Simulation summary

the oxygen vacancy near the interface between a HfO$_{2}$/SiO$_{2}$ stack and Si$_{0.75}$Ge$_{0.25}$(001) strained to the silicon lattice (0.1 Å into the amorphous SiO2 from interface 1, the upper (001) face of Si0.75Ge0.25 against SiO2, at a site bonded to 2 Si) was studied in HISS (remark: one site in one model; shallow levels aren't counted), where its sole stable charge state within the Si$_{0.75}$Ge$_{0.25}$ band gap equals 0.00 e.
An In atom (bonded to 6 O; 3.63 Å from the defect) at an O vacancy holding one H (charge -1; as H on metal; the missing O was bonded to 3 In and 1 Ga; nearest metals In at 1.7 Å, Ga at 2.2 Å, In at 2.2 Å, Ga at 2.5 Å and Ga at 3.5 Å) in amorphous In-Ga oxide (In:Ga = 2:1) was studied in LAK on r2SCAN geometries (remark: such values missed their lab check, which had only other elements; a learned potential made the glass; metals trap two of the electrons, and in HSE06 such forms are almost never as stable as charge +1; the sign means little, as η is near 1), where its quadrupole coupling constant C_Q of ¹¹⁵In equals -75 MHz.
gaseous SbCl was studied in PBE0-D3(BJ), where its molecular dipole moment equals 2.01 D, its E(HOMO) equals -6.41 eV, its theoretical ΔE$_{HOMO}$-LUMO equals 3.42 eV, its ZPE equals 2.2 kJ/mol, its standard entropy S° at 298 K equals 251 J/(mol K) and its strongest IR band position (harmonic) equals 372 cm⁻¹.
the gas-phase reaction MoOF4 + Si(OH)(CH3)(OSiH3)2 → Mo(OSi(CH3)(OSiH3)2)(OH)F4 (second reactant: a molecular model of a silanol beside a methyl; surface modeled: a low-k organosilicate) was studied in PBE0-D3(BJ)//ωB97X-D3(BJ) (remark: not checked against measurements), where its singlet TS enthalpy relative to isolated reactants (T = 298 K) equals 74.9 kJ/mol.